First-principles data

Within HSE06+rVV10 on r2SCAN+rVV10 geometries, single Cr adatom on a free-standing h-BN monolayer containing a single N vacancy (as adsorbed, incident from above, supercell with 71 atoms in the sheet) is found to have a highest filled level relative to the vacuum (on the atom's side) of -4.30 eV and a lowest empty level relative to the vacuum (on the atom's side) of -2.31 eV.
Within CCSD(T)//ωB97X-D3(BJ), the gas-phase dissociative electron attachment e⁻ + ZnEt → Zn + C2H5⁻ (remark: not checked against measurements) is found to have a thermochemical threshold energy at 0 K of 0.73 eV.